Calculations on MgMnCl6 [C2] with r2SCAN+U+rVV10 yield a mean Bader charge (Mg) of 1.73 e, a mean Bader charge (Mn) of 1.66 e and a mean Bader charge (Cl) of -0.57 e.
Calculations on BaSrPd2In2 [P-3m1] with DFT (r2SCAN) yield a mean Bader charge (Ba) of 1.25 e, a mean Bader charge (Sr) of 1.36 e, a mean Bader charge (Pd) of -1.16 e and a mean Bader charge (In) of -0.15 e.
Calculations on CaNi5Sn [Pnma] with DFT (r2SCAN) yield a mean Bader charge (Ca) of 1.33 e, a mean Bader charge (Ni) of -0.30 e and a mean Bader charge (Sn) of 0.18 e.
With DFT (r2SCAN), we obtain for BiCdVO5 [Pna21] a mean Bader charge (Bi) of 2.00 e, a mean Bader charge (Cd) of 1.39 e, a mean Bader charge (V) of 2.26 e and a mean Bader charge (O) of -1.13 e.
Calculations on CoMoSeO6 [P21212] with r2SCAN+U+rVV10 yield a mean Bader charge (Co) of 1.47 e, a mean Bader charge (Mo) of 2.75 e, a mean Bader charge (Se) of 2.12 e and a mean Bader charge (O) of -1.06 e.
With DFT (r2SCAN), we obtain for Ca5FePb3 [P63/mcm] a mean Bader charge (Ca) of 1.31 e, a mean Bader charge (Fe) of -0.75 e and a mean Bader charge (Pb) of -1.94 e.
With DFT (r2SCAN), we obtain for Ir [R-3m] a mean Bader charge (Ir) of 0.00 e.
Calculations on MgVO(PO4) [P-1] with r2SCAN+U yield a mean Bader charge (Mg) of 1.77 e, a mean Bader charge (V) of 2.00 e, a mean Bader charge (P) of 3.88 e and a mean Bader charge (O) of -1.53 e.
Calculations on Ni3Cu [Pmm2] with DFT (r2SCAN) yield a mean Bader charge (Ni) of -0.01 e and a mean Bader charge (Cu) of 0.04 e.
Calculations on C22H18N4O2 [P-1] with r2SCAN+rVV10 yield a mean Bader charge (C) of 0.23 e, a mean Bader charge (H) of 0.14 e, a mean Bader charge (O) of -1.23 e and a mean Bader charge (N) of -1.28 e.
Calculations on UBN [Cmcm] with DFT (r2SCAN) yield a mean Bader charge (U) of 1.81 e, a mean Bader charge (B) of 0.14 e and a mean Bader charge (N) of -1.95 e.
Calculations on Sc2IrGa [P4/mmm] with DFT (r2SCAN) yield a mean Bader charge (Sc) of 1.55 e, a mean Bader charge (Ir) of -1.93 e and a mean Bader charge (Ga) of -1.17 e.
Calculations on BaPdAg [C2/m] with DFT (r2SCAN) yield a mean Bader charge (Ba) of 1.23 e, a mean Bader charge (Pd) of -0.72 e and a mean Bader charge (Ag) of -0.51 e.
Calculations on BaMgMo2O8 [P-3m1] with DFT (r2SCAN) yield a mean Bader charge (Ba) of 1.68 e, a mean Bader charge (Mg) of 1.78 e, a mean Bader charge (Mo) of 2.72 e and a mean Bader charge (O) of -1.11 e.
With r2SCAN+rVV10, we obtain for Au2SnTe3 [Imm2] a mean Bader charge (Au) of -0.27 e, a mean Bader charge (Sn) of 0.72 e and a mean Bader charge (Te) of -0.06 e.
Calculations on Cs4Pa3Si4O17 [C2/m] with DFT (r2SCAN) yield a mean Bader charge (Cs) of 0.89 e, a mean Bader charge (Pa) of 2.96 e, a mean Bader charge (Si) of 3.32 e and a mean Bader charge (O) of -1.51 e.
Calculations on CeHg4Pb [P6/mmm] with DFT (r2SCAN) yield a mean Bader charge (Ce) of 1.51 e, a mean Bader charge (Hg) of -0.40 e and a mean Bader charge (Pb) of 0.11 e.
With DFT (r2SCAN), we obtain for La3PdAu2 [Cmmm] a mean Bader charge (La) of 1.45 e, a mean Bader charge (Pd) of -1.44 e and a mean Bader charge (Au) of -1.46 e.
With DFT (r2SCAN), we obtain for La5AgIn4 [P4/mmm] a mean Bader charge (La) of 1.19 e, a mean Bader charge (Ag) of -1.19 e and a mean Bader charge (In) of -1.19 e.
With DFT (r2SCAN), we obtain for Au4BiSb [Amm2] a mean Bader charge (Au) of -0.35 e, a mean Bader charge (Bi) of 0.72 e and a mean Bader charge (Sb) of 0.66 e.
Calculations on Y2Cr2O7 [I41/a] with r2SCAN+U yield a mean Bader charge (Y) of 2.25 e, a mean Bader charge (Cr) of 2.12 e and a mean Bader charge (O) of -1.25 e.
Calculations on FrRb2I3 [P-3m1] with r2SCAN+rVV10 yield a mean Bader charge (Fr) of 0.81 e, a mean Bader charge (Rb) of 0.83 e and a mean Bader charge (I) of -0.82 e.
Calculations on PdBe4Al [F-43m] with DFT (r2SCAN) yield a mean Bader charge (Pd) of -2.56 e, a mean Bader charge (Be) of 1.29 e and a mean Bader charge (Al) of 1.52 e.
With DFT (r2SCAN), we obtain for SrPdAsO6 [P312] a mean Bader charge (Sr) of 1.71 e, a mean Bader charge (Pd) of 1.61 e, a mean Bader charge (As) of 2.86 e and a mean Bader charge (O) of -1.03 e.